Calculations on CsAgAu2Te2 (cesium silver gold telluride) (space group C2/m, #12) with DFT-r2SCAN yield a magnetic moment of 0.0 μB per atom. With r2SCAN+rVV10, we obtain for Mo2CF2 (space group R-3m, #166) a magnetic moment of 0.0 μB per atom. With r2SCAN+U, we obtain for Ca2Fe2O5 (calcium iron oxide) (space group Pmc2_1, #26) a largest local moment of 3.84 μB, a magnetization of 0.00 T and an energy of the lowest non-ferromagnetic order relative to the ferromagnetic state of -238.6 meV per magnetic atom. In the lab, Ca2Fe2O5 (Pnma) shows an ordered moment of 4.5 μB (for Fe, 4.2 K). With DFT-PBE, we obtain for MnFe2P2 (space group I4/mmm) an enthalpy of formation of -0.4 eV/atom. Calculations on TiSrSiO5 (space group C2/c, #15) with DFT-HSE06 yield a calculated energy band gap of 4.5 eV. With DFT-r2SCAN, we obtain for As2Cl3F3 (space group P1, #1) a magnetic moment of 0.0 μB per atom. With DFT-r2SCAN, we obtain for NaCa4GaO6 (sodium calcium gallium oxide) (space group C2/m, #12) an enthalpy of formation of -2.8 eV/atom. With DFT-HSE06, we obtain for NaSr2LaSe4 (sodium strontium lanthanum selenide) (space group Cmmm, #65) a calculated min. direct gap of 3.01 eV. Calculations on HfYO3F (space group P2_1/c, #14) with r2SCANh yield a V/N of 13 Å3/atom. Calculations on AlU3O12H6 (space group R-3, #148) with r2SCAN+U yield an enthalpy of formation of -2.5 eV/atom. With the learned potential PET-MAD, at its own relaxed structure and not DFT's, we obtain for Li2Ag2Sn (space group R-3m) a volume after relaxation with a machine learning potential of 17.59 Å3/atom, an E_f (MLIP energies, MLIP-relaxed geometries) of -0.268 eV/atom and an energy relative to competing phases from a machine-learning potential at its own optimized geometries of 36 meV atom⁻¹. Calculations on AgSn2P2 (silver tin phosphide) (space group R-3m, #166) with DFT-r2SCAN yield an enthalpy of formation of 0.1 eV/atom. With GW (G₀W₀@r2SCAN), we obtain for NaPS3 (space group Cc, #9) a calculated energy band gap of 4.3 eV. Calculations on Ba5Ni5F29 (barium nickel fluoride) (space group P1, #1) with r2SCAN+U (remark: the magnetic order is undecided) yield a magnetic moment of 0.0 μB per atom. Calculations on Sr2RhH5 (strontium rhodium hydride) (space group P4/nmm, #129) with DFT-PBE yield an enthalpy of formation of -0.6 eV/atom. With DFT-r2SCAN, we obtain for PrAlSi (praseodymium aluminum silicide) (space group I4_1md, #109) (remark: 4f moments left out) a magnetic moment of 0.0 μB per atom.